First-principles data

O vacancy in the vicinity of the a-InGaZnO4/a-Al2O3 interface, 1.5 Å into the amorphous InGaZnO4 from interface 1, total charge +1, reaction: H in the O vacancy → the vacancy + H on a nearby anion / HISS + transition-state theory with a kT/h prefactor (remark: one path at one site in one model; not checked against measurements) / log10 of the ZPE-corrected forward rate constant in s⁻¹ at 125 °C -6.2 / log10 of the ZPE-corrected forward rate constant in s⁻¹ at 400 °C 1.8 / log10(k_reverse [s⁻¹]) at 125 °C, incl. ZPE -0.4 / log10(k_reverse [s⁻¹]) at 400 °C, incl. ZPE 5.3
gaseous SbMe2(NCO), name: (isocyanato)dimethylantimony / binary-encounter-Bethe (BEB) theory on Hartree-Fock orbitals with an ωB97M-V threshold (remark: not checked against measurements) / electron-impact total ionization cross section (TICS) at 10 eV 0.218 Å² / electron-impact total ionization cross section (TICS) at 12 eV 0.733 Å² / electron-impact total ionization cross section (TICS) at 15 eV 1.92 Å² / electron-impact total ionization cross section (TICS) at 20 eV 4.76 Å² / electron-impact total ionization cross section (TICS) at 30 eV 9.22 Å² / electron-impact total ionization cross section (TICS) at 50 eV 13.0 Å²
gas-phase reaction BiH2(OtBu) → BiH2(OH) + Me2C=CH2 / r2SCAN-D4//PBE0-D3(BJ) (remark: not checked against measurements) / ΔrH(298 K) 62.2 kJ mol⁻¹
reaction 5 Al(CH3CH(CH2)CH3)3(g) + 2 Ni(CH2CHCH2)2(g) → Ni2Al3(s) + 2 Al(CH3CH(CH2)CH3)2(CH2CHCH2)(g) + 11 CH3C(CH2)CH3(g) + 2 CH3CCH(g) + 13/2 H2(g) / ωB97M(2) with measured sublimation enthalpies and rev-vdW-DF2's formation energy of the solid (remark: the same calculation in ωB97M-V missed its lab check) / reaction enthalpy at 298 K 7.88 eV
pair of neutral Cs and Ir atoms in vacuum, lowest electronic state located, positive if the negative end points away from Ir / scalar-relativistic r2SCAN / dipole moment at a separation of 0.9 Å 3.19 D / dipole moment at a separation of 1 Å -1.18 D / dipole moment at a separation of 1.1 Å -1.21 D / dipole moment at a separation of 1.2 Å -0.50 D / dipole moment at a separation of 1.3 Å -0.02 D / dipole moment at a separation of 1.4 Å 0.16 D
lone Ni adatom on the bare (010) face of NiSi (space group No. 62 in the Pnma setting, b shortest) / r2SCAN+rVV10 (remark: this method missed its lab check on metal adatoms; the thin slab distorts; the surface is metastable, as it has a lower form) / energy of adsorption from the free atom (negative for stable adsorption) -5.393 eV
B3 AlP, interstitial N atom / HSE06 (remark: a lower state may be missing; this method missed its lab check) / acceptor ionization energy (0/-1) 1.61 eV / E_c − ε(0/-1) 0.67 eV
gaseous GeMe3(iPr-amd), iPr-amd: N,N'-diisopropylacetamidinato / PBE0-D3(BJ) / electric dipole moment 1.89 D / energy of the highest-lying occupied molecular orbital -5.85 eV / computed ΔE_HOMO-LUMO 5.56 eV / zero-point vibrational energy 933.1 kJ mol⁻¹ / standard molar entropy S°_m(298 K) 609 J/(mol K) / wavenumber of the strongest IR-active mode in the harmonic approximation 1696 cm^-1
WZ Ga0.67Sc0.33N(0001) between N-terminated WN(0001) plates with no voltage across them, 8 cation monolayers, alloy ordered with zigzag chains of the minor cation, misfit taken up by straining the NiAs-type WN, atomically abrupt interfaces, no domain walls / PBEsol on r2SCAN+rVV10 geometries (remark: the same calculation in HSE06 missed its lab check; an electrode reconstructed) / electron barrier Φ_e at the interface with negative bound polarization charge 2.55 eV / E_C − E_F at the interface that the polarisation points towards 2.11 eV / Schottky barrier for holes Φ_Bp (P away from the contact) 0.45 eV / φ_Bp at the interface where P points from the film into the electrode 0.90 eV
a-SiOC (9 at.% C, H-free, Si42C10O64 supercell), reaction Si-O + NH3 → Si-NH2 + H-O of one molecule with one Si-O bond, attack on Si bonded to 4 O, cleaving one typical 1.61 Å bond to O that bridges 2 Si at 129° / rev-vdW-DF2 on r2SCAN+rVV10 geometries (remark: barely checked against measurements; the glass is a bond-switching model; probably about 0.2 eV too low, to judge by coupled cluster on molecules; the attacked bond doesn't fully break) / saddle-point energy (isolated molecule + pristine glass taken as zero) 1.73 eV / activation energy relative to the molecule's lowest-energy state next to the bond 2.13 eV
amorphous mixed oxide of indium, gallium and zinc in the atomic proportions 3:1:1, O atom (bonded to 1 In and 2 Ga; 3.67 Å from the defect) at interstitial H (charge -1; as a hydroxyl; nearest metals Ga at 2.4 Å, Zn at 2.7 Å, Ga at 2.8 Å, Zn at 2.8 Å and Zn at 3.0 Å) / r2SCAN (remark: not checked against measurements; a learned potential made the glass; it may ionize in a larger cell; metals trap two of the electrons, and in HSE06 such forms are almost never as stable as charge +1; includes a lasting rearrangement of the glass; without the cell's charged background, about 0.2 eV higher per unit of positive charge; with the core hole its sign may differ) / O 1s binding energy shift without final-state effects, relative to the O average in the defect-free film -0.22 eV / O 1s binding energy shift in the initial-state approximation, relative to the same atom without the defect 0.22 eV
gas-phase reaction WCl5 + SiF(OSiH3)3 → WCl4F + SiCl(OSiH3)3, second reactant: a molecular model of a fluoride; surface modeled: silica / r2SCAN-D4//ωB97X-D3(BJ) (remark: not checked against measurements; strong spin-orbit coupling is left out) / reaction enthalpy ΔH_r (298 K) 27.7 kJ mol⁻¹